First-principles data

the gas-phase dissociative ionization e⁻ + TaCl4(OH) → TaCl3(OH) + Cl⁺ + 2 e⁻
functional: B2GP-PLYP-D3(BJ)//ωB97X-D3(BJ)
remark: not checked against measurements
thermodynamic energy threshold E_thr at 0 K: 16.80 eV

H-terminated Ge(100)-(2×1) (one H per dimer atom), C atom (in C9H24HfN3; bonded to 3 H and C; one of 3 alike) of the adsorbed product of the step Ge-H* + Hf(NEtMe)4 → Ge-Hf(NEtMe)3* + HNEtMe, adsorption density 0.78 nm⁻²
functional: HSE06 ΔSCF on r2SCAN+rVV10 geometries
remark: not checked against measurements; the product may have lower forms
carbon 1s core-electron binding energy shift (ΔCEBE) from the C site with 3 H and one C as bonded neighbours in an isolated TEMAH molecule: -0.18 eV

atomic H adsorbed on Si-terminated C54-TiSi2(111) precovered with 10.3 Cl per nm², lateral cell area: 1.36 nm²
functional: rev-vdW-DF2
remark: this method missed its lab check on clean surfaces; the surface itself rearranges; the layer rearranges into a lower form than its reference; an adsorbed state may be short-lived; the layer has a lower arrangement that the search missed; may include a further rebuilding of the surface
E_form (ref. H₂(g)): -0.26 eV
change in E_ads with respect to the pristine surface (positive = less strongly bound): 0.00 eV

AlIr (space group Pm3̄m), bound P–vacancy pair, with the vacancy on the Al site,, P with 8 Ir and 6 Al neighbors
functional: DFT (r2SCAN)
remark: not checked against measurements; the real crystal is probably full of vacancies, unlike this ideal one; the small cell strains the interstitial, raising its energy
binding energy E_b between the vacancy and the P interstitial (zero-point vibrations omitted, positive if binding is favourable): 4.43 eV
vacancy trapping energy of interstitial phosphorus with zero-point correction (positive when trapping is favorable): 4.49 eV

gas-phase dissociative ionization e⁻ + SiHMeCl → SiHMe + Cl⁺ + 2 e⁻
functional: PBE0-D3(BJ)//ωB97X-D3(BJ)
remark: not checked against measurements
thermodynamic energy threshold E_thr at 0 K: 16.91 eV

elementary step Al(C₂H₅)F* → Al(C₂H₅)* + F* at the Al/Ni-terminated (110) surface of NiAl
functional: rev-vdW-DF2
stretched Al-F bond length in the TS geometry (bond breaking): 2.77 Å
ν_imag of the transition state (magnitude, slab frozen): 60 1/cm
transition-state net Bader charge of the adsorbate: 0.03 e
ZPE difference between transition state and initial state: -0.02 eV

borosilicate glass B-O scission by HF₂⁻ (aqueous, cluster model BF₂-OSi(OH)₃), extra explicit waters: 3, etchant: 1 M, mechanism: associative
functional: ωB97M-V/C-PCM//B3LYP-D4
remark: this method missed its lab check; no saddle was found, so a constrained structure stands in for it
ΔG‡(TS1) vs. separated reactants (B–F formation + H transfer, 25 °C): 5.9 kJ/mol
ΔG(TS2, B–O cleavage + 2 H transfers) vs. separated reactants at 25 °C: 46.3 kJ/mol

Ga–Sc co-doped polar o-phase Hf₀.₅Zr₀.₅O₂ (Pca2_1) with Ga on 6.25% and Sc on 6.25% of cation sites, compensated by vacancies on 3.12% of O sites, fully relaxed (zero stress), one Hf₁₄Zr₁₄Ga₂Sc₂O₆₂ SQS realization, single ferroelectric domain, Voigt axes 1 ∥ long lattice vector and 3 ∥ P counted from fluorite
functional: hybrid DFT (HSE06)
remark: not checked against measurements; the polar phase is strongly distorted; a more distorted form of the stress-free polar phase is lower
elastic tensor component C11: 302 GPa
elastic tensor component C22: 376 GPa
elastic tensor component C33: 375 GPa
elastic tensor component C23: 127 GPa
elastic tensor component C13: 88 GPa
elastic tensor component C12: 117 GPa

NZr (space group Fm3̄m), free-standing (111) slab, 0.66 nm thick,, conduction along [12̄1] at 300 K, 5 layers of atoms, each face ending in zirconium
functional: PBEsol on rescaled r2SCAN geometries
remark: not checked against measurements
ballistic conductance per unit width at E − E_F = -0.2 eV: 8.17 G₀/nm
ballistic conductance per unit width at E − E_F = -0.1 eV: 7.96 G₀/nm
ballistic conductance per unit width at E − E_F = +0.1 eV: 3.99 G₀/nm
ballistic conductance per unit width at E − E_F = +0.2 eV: 5.58 G₀/nm

MoSi2 (space group I4/mmm), free-standing 0.78 nm thick (001) film, 6 atomic layers, both faces Si-terminated and cut 1.29 Å above the next Mo layer, with 9.7 H atoms/nm² adsorbed in an ordered layer on the top face
functional: PBEsol on rescaled r2SCAN geometries
remark: not checked against measurements
energy of adsorption per hydrogen atom from 1/2 H₂, negative when bound, neglecting zero-point vibrations: -0.57 eV

CTi (space group Fm3̄m), (311) face, 15.7 Å slab cleaved between layers 0.65 Å apart to expose C and Ti on opposite faces, positions optimized in the 1×1 cell, carbon lying 0.43 Å below the highest atom of the carbon face
functional: DFT (r2SCAN)
remark: may depend on the slab's thickness; r2SCAN probably overstates the clean faces' magnetism
atomic displacement along the outward surface normal from the bulk-truncated position: 0.50 Å
lateral displacement relative to the bulk-terminated position: 0.08 Å
Bader charge: -1.27 e
d_min(C-C): 1.356 Å
magnetic moment on the atom: 0.00 μB

dissociation of adsorbed Al(CH₃)Br into adsorbed Al(CH₃) and Br on Mo(110)
functional: harmonic transition-state theory on r2SCAN+rVV10//rev-vdW-DF2
remark: the same calculation in rev-vdW-DF2 missed its lab check on barriers
log10 of the reverse reaction rate per site in s⁻¹ at unit coverages and 300 °C: 9.3

CH₃(ads) on Al₃Sc(111), mixed Al–Sc termination, lateral cell area: 1.16 nm²
functional: rev-vdW-DF2
work function at a coverage of 6.9 per nm²: 3.52 eV
Δq_Bader per adsorbate (mean, negative for electron gain) at 6.9 nm⁻²: -0.75 e
work function at a coverage of 8.6 per nm²: 3.47 eV
Δq_Bader per adsorbate (mean, negative for electron gain) at 8.6 nm⁻²: -0.74 e
work function at a coverage of 10.3 per nm²: 3.41 eV
Δq_Bader per adsorbate (mean, negative for electron gain) at 10.3 nm⁻²: -0.73 e

cubic Y2O3 (space group Ia-3), interstitial C
functional: r2SCAN with HSE06 band edges
remark: a lower state may be missing; a charge may not be stable; the host's gap may be too narrow
(+/0) thermodynamic transition level above the valence band edge: 3.41 eV
(+/0) thermodynamic transition level below the conduction band edge: 2.25 eV
(0/−) thermodynamic transition level above the valence band edge: 3.60 eV
(0/−) thermodynamic transition level below the conduction band edge: 2.05 eV

GaIY (space group P3̄m1), crystal structure from r2SCAN
functional: r2SCAN + SOC + Boltzmann transport with a constant mean free path
remark: the same calculation in r2SCAN missed its lab check; without dispersion, so weakly bound layers or chains may lie too far apart; so anisotropic that a polycrystal's value can lie far from the mean
ordinary low-field Hall coefficient R_H for B ∥ a at 295 K (negative for electrons): 57.9 ×10⁻¹⁰ m³/C
ordinary part of the weak-field Hall coefficient at 295 K for H//c (R_H < 0 if electron-like): -74.4 ×10⁻¹⁰ m³/C
orientation-averaged normal Hall coefficient at 295 K (low field, negative for n-type conduction): 13.8 ×10⁻¹⁰ m³/C

freestanding (100)-oriented antipolar Pbca HfO₂ thin film with a thickness of 6 cation layers, H₂O adsorbed on both surfaces at 3 per 26 Å² each, indexed to lattice parameters 10.0, 5.2 and 5.0 Å
functional: r2SCAN+rVV10
remark: not checked against measurements
relative change in interlayer spacing from the bulk value for cation layers 1 and 2 (layer 1 at the surface, mean of the two faces): -0.2 %
relative change in interlayer spacing from the bulk value for cation layers 2 and 3 (layer 1 at the surface, mean of the two faces): -0.1 %
relative change in interlayer spacing from the bulk value for cation layers 3 and 4 (layer 1 at the surface, mean of the two faces): 0.1 %

H₂PO₄⁻-promoted hydrolytic scission of the Si–N bond of the Si3N4 model cluster SiF₃-N(SiH₃)₂ in water, extra explicit waters: 3, etchant: 1 M, mechanism: associative
functional: ωB97M-V/C-PCM//B3LYP-D4
remark: this method missed its lab check; in ωB97M-V/SMD it lies below a neighboring minimum, so is no barrier from that side
Gibbs energy of the fifth transition state relative to the separated reactants (Si-N breaks and H transfer, 25 °C): 8.5 kJ/mol

CF₄* on Ir(211)
functional: rev-vdW-DF2
remark: this method missed its lab check on binding energies
free energy of adsorption with harmonic vibrational contributions at 200 °C and 10 Pa: 0.86 eV
free energy of adsorption with harmonic vibrational contributions at 300 °C and 10 Pa: 1.07 eV
free energy of adsorption with harmonic vibrational contributions at 400 °C and 10 Pa: 1.26 eV

shorted thin-film capacitor of wurtzite-structured Al₀.₆₇Sc₀.₃₃N(0001) with Ti-terminated TiN(111) as top and bottom electrodes, 8 cation planes in the film, cation-ordered with zigzag chains of the minority species, lattice mismatch taken up by straining the rock-salt TiN, sharp-interface monodomain model
functional: RPBE on r2SCAN+rVV10 geometries
remark: not checked against measurements; the electrode is strained by up to 5.6%
out-of-plane electric field in the film (negative when opposite to the polarization): 5.6 MV/cm

gaseous AlCl3(OH2), name: aquatrichloroaluminium
functional: ωB97M-V without VV10//ωB97X-D3(BJ)
remark: not checked against measurements
α_iso (static, electronic): 10.6 Å3

am-InGaZnO₄, Ga atom (neighbours O at 1.83, 1.85, 1.85 and 1.92 Å; nearest metal Zn at 3.05 Å; 3.78 Å from the defect) at an O vacancy (charge +2; the missing O was bonded to 2 In, 1 Ga and 1 Zn; nearest metals Ga at 2.1 Å, In at 2.4 Å, Zn at 2.6 Å, In at 2.8 Å and Zn at 3.2 Å)
functional: LAK ΔSCF on r2SCAN geometries
remark: not checked against measurements; a learned potential made the glass; includes a lasting rearrangement of the glass; without the cell's charged background, about 0.2 eV higher per unit of positive charge
Ga 2p core-level shift (CLS) from the mean Ga binding energy in the pristine film: 0.28 eV

β-Ga₂O₃ (C2/m) with 4.17% Ti occupancy of the Ga sublattice (N_Ti = 1.6×10²¹ cm⁻³), periodically repeated neutral dopants, site with 6 O neighbors and point symmetry m, r2SCAN lattice constants of the pristine host, no SOC
functional: DFT (r2SCAN)
remark: not checked against measurements; dopant states pin the Fermi level, so the carrier count is an estimate
host-core-aligned shift of the valence band maximum (VBM) with doping: -0.027 eV
Bloch character retained by the valence band edge: 99 %
Ti share of the VB edge: 0.1 %
VBM exchange splitting ΔE_ex (minority − majority): -0.001 eV
ΔE_CBM (doped minus undoped, host cores aligned): 0.117 eV
CBM spectral weight: 93 %

gaseous CuO2, name: copper dioxide
functional: CCSD(T)//ωB97X-D3(BJ)
remark: not checked against measurements
vertical detachment energy (VDE) of the anion: 3.54 eV

gaseous Ph, name: phenyl radical
functional: r2SCAN-D4//ωB97X-D3(BJ)
remark: not checked against measurements
vertical IP: 9.12 eV
vertical EA: 0.41 eV
vertical detachment energy (VDE) of the anion: 1.21 eV

Si(100)-(2×1):H with one H per dimer atom, reaction AcOH → C2H4O2* (in which the surface's Si-Si bond parts; AcOH = acetic acid), slab cell with a surface area of 1.18 nm²
functional: optB88-vdW//r2SCAN+rVV10
remark: r2SCAN+rVV10 missed its lab check on barriers
barrier height measured from the adsorbed state: 1.54 eV
saddle-point energy relative to the isolated reactants: 1.12 eV

Ne–Co pair (neutral atoms, isolated), lowest-energy state found, with respect to the isolated atoms
functional: scalar-relativistic CCSD(T)
remark: not checked against measurements
interaction potential at an internuclear distance of 0.45 Å: 730.2 eV
interaction potential at an internuclear distance of 0.5 Å: 523.9 eV
interaction potential at an internuclear distance of 0.6 Å: 290.5 eV
interaction potential at an internuclear distance of 0.7 Å: 174.5 eV
interaction potential at an internuclear distance of 0.8 Å: 109.9 eV
interaction potential at an internuclear distance of 0.9 Å: 69.37 eV

aqueous cleavage of the Si-O bond of Si(OH)-O at a corner of the cube Si8O12, whose other corners bear H (a cluster model of SiO2) by OH⁻, extra explicit waters: 3, etchant: 1 M, mechanism: associative
functional: LC-ωPBE-D3(BJ)/SMD//B3LYP-D4
remark: this method missed its lab check
activation free energy at 25 °C (largest rise from the reactants or any earlier minimum): 71.6 kJ/mol
log10 of the reaction rate per bond in 1/s from the Eyring equation at 25 °C with 1 M etchant: 0.2

P substituting for Te in free-standing monolayer 2H-MoTe₂
functional: dielectric-dependent range-separated hybrid r2SCAN
remark: such values missed their lab check
(+/0) thermodynamic transition level above the valence band edge: 0.22 eV
(+/0) thermodynamic transition level below the conduction band edge: 1.68 eV
ε(+1/0) vs. vacuum: -5.18 eV
(0/−) thermodynamic transition level above the valence band edge: 0.87 eV
(0/−) thermodynamic transition level below the conduction band edge: 1.03 eV
ε(0/-1) vs. vacuum: -4.53 eV

BAs (space group F-43m), in tension along [100], other stresses relaxed
functional: DFT (r2SCAN)
σ_true (tension, ε = 15%): 36.0 GPa
σ_true (tension, ε = 17.5%): 40.5 GPa
σ_true (tension, ε = 20%): 44.5 GPa
σ_true (tension, ε = 22.5%): 47.6 GPa
σ_true (tension, ε = 25%): 49.9 GPa
σ_true (tension, ε = 27.5%): 51.4 GPa

amorphous SiO2 with 4.1 OH per nm², reaction O-[C3H9Si]* + Hf(NEtMe)4 → O-Hf(NEtMe)3* + [C3H9Si]NEtMe (Hf(NEtMe)4 = tetrakis(ethylmethylamido)hafnium) at a full inhibitor layer of (dimethylamino)trimethylsilane (bound by SiMe3(NMe2) + H* → SiC3H9* + C2H7N; 2.8 per nm²), 1.45 nm² cell, gas at 10 Pa
functional: transition-state theory on optB88-vdW//r2SCAN+rVV10
remark: not checked against measurements; a higher saddle may lie on the way; from a constrained structure, not a true saddle; one patch of a glass that a learned potential made; the slab has a lower form; with estimated vibrations
log10 of the rate constant from the adsorbed state in s⁻¹ at 250 °C: -17.4

polar orthorhombic (Pca21) ZrO2 with Y on 3.12% of the cation sites, Ga on 3.12% of the cation sites and compensating vacancies on 1.56% of the O sites, stress-free, one quasi-random Zr30YGaO63 cell, single domain, axis 1 the long one and 3 along the polarization as counted from fluorite
functional: DFT (r2SCAN)
remark: not checked against measurements
elastic tensor component C44: 74 GPa
elastic tensor component C55: 68 GPa
elastic tensor component C66: 105 GPa

Ge/Ti co-substituted Pca2₁ Hf₀.₅Zr₀.₅O₂ (Ge on 6.25% of cation sites, Ti on 6.25% of cation sites), fully relaxed (zero stress), one Hf₁₄Zr₁₄Ge₂Ti₂O₆₄ SQS realization, single ferroelectric domain, Voigt axes 1 ∥ long lattice vector and 3 ∥ P counted from fluorite
functional: r2SCAN+rVV10
remark: functionals disagree widely
clamped-ion e33: 0.57 C m⁻²
internal-strain part of the piezoelectric stress constant e33: -2.79 C m⁻²